{"compound": "Ca4MgZn3", "space_group": "I4/mmm", "method": "r2SCAN", "density of states within about 0.4 eV of the Fermi level [states/eV per atom]": 0.700}
{"compound": "ScS", "space_group": "P63/mmc", "method": "SOGGA", "density of states within about 0.4 eV of the Fermi level [states/eV per atom]": 0.378}
{"compound": "orthorhombic CaNiGa4", "space_group": "Pmma", "system": "neutral native calcium interstitial (Ca_i), 24-atom cell", "method": "SCAN+rVV10", "density of states within about 0.4 eV of the Fermi level [states/eV per atom]": 0.322}
{"compound": "rhombohedral Co3CuAl3", "space_group": "R3m", "system": "mercury on the aluminum site (HgAl) (next to 6 Al and 6 Co), 16.7% Hg", "method": "optPBE-vdW", "density of states within about 0.4 eV of the Fermi level [states/eV per atom]": 0.793, "largest spin moment on one atom [μB]": 1.660}
{"compound": "rhombohedral Ca3PtZn8", "space_group": "R-3m", "system": "indium on the zinc site (InZn) (6-fold site), 1 in 32", "method": "PBEsol", "density of states within about 0.4 eV of the Fermi level [states/eV per atom]": 0.413}
{"compound": "monoclinic Mg5Ga2", "space_group": "C2/c", "method": "HSE06", "density of states within about 0.4 eV of the Fermi level [states/eV per atom]": 0.284}
{"compound": "rhombohedral Pd2Te3", "space_group": "R-3m", "system": "neutral palladium-on-tellurium antisite defect (PdTe) (3-fold site), 35-atom cell", "method": "HSE12s", "density of states within about 0.4 eV of the Fermi level [states/eV per atom]": 0.450}
{"compound": "tetragonal CaMg26Sc18Ru9", "space_group": "P4/mmm", "method": "HSE12s", "density of states within about 0.4 eV of the Fermi level [states/eV per atom]": 0.357}
{"compound": "monoclinic WAs2", "space_group": "C2/m", "system": "selenium on the tungsten site (SeW), 1 in 12", "method": "LDA", "density of states within about 0.4 eV of the Fermi level [states/eV per atom]": 0.402}
{"compound": "trigonal Ti6In2N", "space_group": "P-3m1", "method": "AM05", "density of states within about 0.4 eV of the Fermi level [states/eV per atom]": 1.142}
{"compound": "trigonal Zr3FeAl3Si2", "space_group": "P31m", "system": "neutral iron-on-zirconium antisite defect (FeZr), 27-atom cell", "method": "r2SCAN", "remark": "doubtful: the cells may be in different spin or electronic states, so their differences needn't come from the stated change", "density of states within about 0.4 eV of the Fermi level [states/eV per atom]": 0.475, "spin polarisation near the Fermi level [%]": -8.44, "net spin moment of the cell [μB]": 4.097}
{"compound": "tetragonal TiV2N", "space_group": "P4/nmm", "method": "r²SCAN+rVV10", "density of states within about 0.4 eV of the Fermi level [states/eV per atom]": 0.758}
{"compound": "tetragonal Cr8Ru", "space_group": "I4/mmm", "system": "neutral missing chromium atom (VCr) (8-fold site), 27-atom cell", "method": "HSE06", "density of states within about 0.4 eV of the Fermi level [states/eV per atom]": 0.566}
{"compound": "hexagonal ScAgGa", "space_group": "P-6m2", "system": "palladium on the silver site (PdAg), 25% Pd", "method": "HSE06", "density of states within about 0.4 eV of the Fermi level [states/eV per atom]": 0.403}
{"compound": "tetragonal Au9AgIn2", "space_group": "P4/mmm", "system": "neutral native indium interstitial (In_i), 24-atom cell", "method": "HSE06", "density of states within about 0.4 eV of the Fermi level [states/eV per atom]": 0.267}
{"compound": "Zr6NiSi5", "space_group": "Amm2", "system": "middle pair", "method": "HISS", "density of states within about 0.4 eV of the Fermi level [states/eV per atom]": 0.423}
{"compound": "Au8In3", "space_group": "C2/m", "method": "r2SCAN", "density of states within about 0.4 eV of the Fermi level [states/eV per atom]": 0.259}
{"compound": "triclinic Ba5Mg4Au4", "space_group": "P-1", "system": "calcium on the magnesium site (CaMg), 1 in 8", "method": "PBEsol", "density of states within about 0.4 eV of the Fermi level [states/eV per atom]": 0.779}
{"compound": "tetragonal Pt8Te", "space_group": "I4/mmm", "system": "neutral missing platinum atom (VPt) (next to 10 Pt and 2 Te), 27-atom cell", "method": "r2SCAN", "density of states within about 0.4 eV of the Fermi level [states/eV per atom]": 0.841}
{"compound": "hexagonal YSi2", "space_group": "P6/mmm", "system": "lithium on the silicon site (LiSi), 2.78% Li", "method": "r²SCAN+SOC", "density of states within about 0.4 eV of the Fermi level [states/eV per atom]": 0.512}
{"compound": "3R-NbSe2", "system": "tantalum on the niobium site (TaNb), 8.33% Ta", "method": "HSE06+D3(BJ)", "remark": "doubtful: the cells may differ in a second way, such as a distortion that only some of them made, so their differences needn't come from the stated change", "density of states within about 0.4 eV of the Fermi level [states/eV per atom]": 0.393}
{"compound": "Nb5V2CN6", "space_group": "P3m1", "system": "P substituting for N (site 2 of 6), 16.7% P", "method": "rSCAN", "density of states within about 0.4 eV of the Fermi level [states/eV per atom]": 0.319}
{"compound": "cubic MnNiSn", "space_group": "F-43m", "system": "aluminum on the nickel site (AlNi), 1 in 8", "method": "r2SCAN", "remark": "doubtful", "density of states within about 0.4 eV of the Fermi level [states/eV per atom]": 0.445}
{"compound": "orthorhombic Sc4PdGa3", "space_group": "Pmm2", "system": "neutral missing scandium atom (VSc) (next to 3 Ga and 4 Pd), 32-atom cell", "method": "r²SCAN-L", "density of states within about 0.4 eV of the Fermi level [states/eV per atom]": 0.768}
{"compound": "tetragonal Fe2Co", "space_group": "I4/mmm", "method": "LDA", "density of states within about 0.4 eV of the Fermi level [states/eV per atom]": 0.849, "spin polarisation near the Fermi level [%]": -42.90, "largest spin moment on one atom [μB]": 2.521}
{"compound": "UCu4Al8", "space_group": "I4/mmm", "method": "rVV10", "density of states within about 0.4 eV of the Fermi level [states/eV per atom]": 0.622, "spin polarisation near the Fermi level [%]": 42.97, "largest spin moment on one atom [μB]": 2.132}
{"compound": "InSn3Se4", "space_group": "P4/mmm", "system": "neutral Se vacancy (next to 4 In and 2 Sn), 32-atom cell", "method": "HSE06", "density of states within about 0.4 eV of the Fermi level [states/eV per atom]": 0.171}
{"compound": "orthorhombic PtAgCuAl3", "space_group": "Pmm2", "system": "neutral aluminum-on-copper antisite defect (AlCu), 24-atom cell", "method": "r²SCAN+SOC", "density of states within about 0.4 eV of the Fermi level [states/eV per atom]": 0.366}
{"compound": "triclinic TaSn2S4Se2", "space_group": "P1", "system": "neutral missing tin atom (VSn) (next to 3 S and 3 Se), 36-atom cell", "method": "LDA", "density of states within about 0.4 eV of the Fermi level [states/eV per atom]": 0.240}
{"compound": "NbAu2", "space_group": "P6/mmm", "system": "Co substituting for Au, 1 in 18", "method": "LDA", "density of states within about 0.4 eV of the Fermi level [states/eV per atom]": 0.401}
{"compound": "triclinic Ag3Cu4", "space_group": "P1", "system": "neutral silver-on-copper antisite defect (AgCu) (next to 6 Ag and 5 Cu), 35-atom cell", "method": "HSE06", "density of states within about 0.4 eV of the Fermi level [states/eV per atom]": 0.227}
{"compound": "CoPt2", "space_group": "P-62m", "system": "Cu substituting for Pt (12-fold site), 1 in 18", "method": "r2SCAN", "density of states within about 0.4 eV of the Fermi level [states/eV per atom]": 0.794, "spin polarisation near the Fermi level [%]": -59.29, "net spin moment of the cell [μB]": 25.54, "largest spin moment on one atom [μB]": 2.305}